Calculated properties

Calculations on a (101)-oriented surface of Nb3IrPt2 (P4/mmm) (5.5 Å thick film) with BLYP (remark: doubtful: it includes the strain energy of another functional's geometry) yield a specific surface energy of 1.8 J/m².
Calculations on Sc5SiSe4 (I4/m) with PBEsol yield an electronic DOS in a window of about ±0.2 eV centered on the Fermi energy of 0.474 states/eV per atom, a VRH shear modulus G of 51.39 GPa, a modulus of elasticity (Hill average) of 128.9 GPa, an elastic stiffness constant C11 of 180.1 GPa, an elastic stiffness constant C12 of 49.74 GPa and an elastic stiffness constant C13 of 26.92 GPa.
With HSE06, we obtain for Sn_Au in fluorite-type purple plague (12.5% Sn substitution) an electronic DOS in a window of about ±0.4 eV centered on the Fermi energy of 0.203 states/eV per atom.
With r2SCAN, we obtain for Tl2ZnSiTe4 (I-42m) a ΔEf of -0.4 eV atom⁻¹.
With r2SCAN+D3(BJ), we obtain for Se_S in Mg3CdS4 (P-43m) (substitution level 1/16) a substitutional energy of 0.5 eV.
Calculations on Cs4RhO4 (I4/m) with HISS (remark: not the ground state) yield a theoretical width of the largest electronic gap close to EF of 2.921 eV, a theoretical gap between the highest occupied and lowest unoccupied levels of 2.921 eV and a maximum spin magnetic moment on a single atom of 1.650 μ_B.
With PET-OMat-S (machine-learned potential), we obtain for Hf3Zr3GaSb2 (P-62m) a ΔEf of -0.6 eV atom⁻¹.
Calculations on a (110)-oriented surface of MnFe2Ni3 (Amm2) (7.4 Å thick film) with HSE06 yield a magnetic moment per atom of 2.1 μB per atom.
Calculations on Ga_B in Fe2Rh6B (Fm-3m) (substitution level 1/4) with PBEsol yield an electronic DOS in a window of about ±0.4 eV centered on the Fermi energy of 0.964 states/eV per atom, a spin polarization around the Fermi energy of -5.55 %, a total spin magnetic moment of the cell of 32.91 μ_B and a maximum spin magnetic moment on a single atom of 3.302 μ_B.
Calculations on SrAg6As2 (P4/mmm) with PBEsol yield an electronic DOS in a window of about ±0.4 eV centered on the Fermi energy of 0.316 states/eV per atom.
With HSE06, we obtain for a 2D slab of SnBiSbTe4 a theoretical width of the largest electronic gap close to EF of 0.952 eV and a theoretical gap between the highest occupied and lowest unoccupied levels of 0.952 eV.
With HSE06, we obtain for a (110)-oriented surface of Rh5Pd (P4/mmm) (3.8 Å thick film) a work function of 5.1 eV.
With SCAN+rVV10, we obtain for a (10-11)-oriented surface of Sb3Te2 (R-3m) (10.9 Å thick film) a work function of 4.9 eV.
Calculations on Ag4Sn (I4/m) with PBEsol (remark: without LO-TO splitting) yield a highest Γ-point phonon frequency of 143 cm⁻¹.
Calculations on Zn_Al in Ag7Al (P4/mmm) (substitution level 1/4) with r2SCAN (remark: doubtful) yield an electronic DOS in a window of about ±0.4 eV centered on the Fermi energy of 0.289 states/eV per atom.
Calculations on Li_i⁰ in lithium hexafluoroplumbate (Li2PbF6) (R3) (supercell of 36 atoms) with TASK yield a total spin magnetic moment of the cell of 1 μ_B and a maximum spin magnetic moment on a single atom of 0.360 μ_B.